| crystal | symmetry | case | method | remark | result |
|---|---|---|---|---|---|
| NOSc2 | C2/c | (001)-oriented surface, film thickness 8.9 Å | WC | doubtful: it includes the strain energy of another functional's geometry | E_surf 1.5 J m⁻² |
| C8CrMo4NbW2 | Cm | - | OFR2 | - | N(E) within ~0.4 eV of EF 0.328 states/eV per atom |